DFT results

compound & symmetry & case & method & remark & result \\
\hline
La$_{4}$SiBi$_{2}$ & I-42d & - & r2SCAN+rVV10 & metallic, and in good metals electrons carry most of the heat & bulk over shear modulus 1.74; longitudinal sound speed 3.46 km/s; transverse sound speed 1.97 km/s; mean sound speed 2.19 km/s; Debye temperature 205 K; minimum lattice thermal conductivity 0.41 W/(m K) \\
Zr$_{2}$AsP & R3m & - & DFT-r2SCAN & metallic, and in good metals electrons carry most of the heat & bulk over shear modulus 1.66; longitudinal sound speed 6.27 km/s; transverse sound speed 3.63 km/s; mean sound speed 4.03 km/s; Debye temperature 445 K; minimum lattice thermal conductivity 1.0 W/(m K) \\
Ba$_{2}$MgZn$_{4}$In$_{3}$ & P-4m2 & - & DFT-r2SCAN & - & states at the Fermi level 0.49 per eV per atom \\
Sr$_{2}$In$_{3}$Sn$_{2}$ & C2/m & - & DFT-r2SCAN & - & formation energy -0.5 eV/atom \\
Ba2HfSe4 & P21/m & - & DFT-HSE06 & - & calculated band gap 2.9 eV \\
Tl$_{2}$YNpSe$_{4}$ & P2/m & - & DFT-HSE06 & - & calculated least direct gap 1.84 eV \\
Mn(SO4)2 & R3 & - & DFT-HSE06 & - & calculated least direct gap 1.86 eV \\
Y$_{2}$Rh$_{3}$IrGe$_{4}$ & P-4m2 & - & DFT-r2SCAN & - & formation energy -0.9 eV/atom \\
CsKAgBr$_{4}$ & Cmcm & - & DFT-HSE06 & - & calculated band gap 0.0 eV \\
Pd$_{3}$Au$_{2}$Sn$_{2}$ & C2/m & tin-119 Mössbauer spectra & DFT-r2SCAN & - & isomer shift against CaSnO3 or SnO2 (Sn) 1.81 mm/s; quadrupole splitting (Sn) -0.69 mm/s; field gradient Vzz (Sn) 8.33 ×10²¹ V/m²; field gradient's asymmetry (Sn) 0.10 \\
Y$_{3}$Ir$_{2}$Si$_{2}$ & Cmcm & - & DFT-r2SCAN & - & interband ε2 (0.5 eV) 37; interband ε2 (0.75 eV) 28; interband ε2 (1 eV) 23; interband ε2 (1.25 eV) 23; interband ε2 (1.5 eV) 21; interband ε2 (2 eV) 18 \\
KTlBe$_{2}$Cl$_{6}$ & C2/c & - & r2SCAN+rVV10 & - & nearest neighbours (Be–Cl) 1.92 Å; nearest neighbours (K–Cl) 3.01 Å; nearest neighbours (Tl–Cl) 3.17 Å \\
Ba$_{4}$GdPd$_{3}$O$_{12}$ & C2/m & - & DFT-r2SCAN & - & resistivity times mean free path along worst axis 143 ×10⁻¹⁶ Ω m²; spin polarisation of current 98 % \\
Ca6Sn2NF & Fm-3m & - & DFT-HSE06 & - & calculated least direct gap 0.61 eV; calculated band gap with spin-orbit coupling 0.49 eV; calculated least direct gap with spin-orbit coupling 0.49 eV \\
Ca$_{3}$Ga$_{2}$As$_{4}$ & Pnnm & - & DFT-r2SCAN & - & formation energy -1.0 eV/atom \\
Y$_{3}$IrAg$_{2}$ & Cmmm & iridium-193 Mössbauer spectra & DFT-r2SCAN & - & isomer shift against Ir metal (Ir) 1.86 mm/s \\